r2SCAN+rVV10 run on Q³ α-cristobalite SiO2(101) surface (4.9 SiOH nm⁻²), band of the antisymmetric Hf-Cl stretch of Cl bonded to Hf (one mode per cell) at the reacting site after the step Ga-O-H* + HfCl4 → Ga-O-HfCl3* + HCl (earlier: GaMe3 binds at O-H and loses Me as CH4, then H2O replaces the grafted group's Me with OH, releasing CH4 (twice)), 1.6 nm² cell (remark: the product may have lower forms) finished: average bond length for the stretching mode = 2.370 Å, Cartesian force constant of the bonded pair projected onto the bond axis = 12.0 eV/Å²